Calculated properties

Q: What does DFT (r2SCAN) give for the (110) surface of chalcopyrite CuInS2 (I-42d) (9.9 Å film)?
A: The calculated band gap is 0.8 eV.
In the lab, bulk CuInS2 (chalcopyrite, I-42d) shows a band gap of 1.55 eV (direct).

Q: What does PET-MAD-S 1.6+D3(BJ) (machine-learned potential) give for ordered Sc0.5In0.5N (C2/m)?
A: The lowest optical phonon at the zone centre (negative if imaginary) is 123.7 cm⁻¹.

Q: What does DFT (r2SCAN) give for the (100) surface of IrCoSi2 (P2_1) (film thickness 13.7 Å)?
A: The work function is 4.8 eV.

Q: What does PBE+D3(BJ) give for a neutral Cd monovacancy (VCd) (site 3 of 3) in MgCd3Zn2S6 (P1) (24-atom simulation cell, with respect to the elemental phases) (remark: doubtful: it includes the strain energy of another functional's geometry)?
A: The formation energy is 4.2 eV.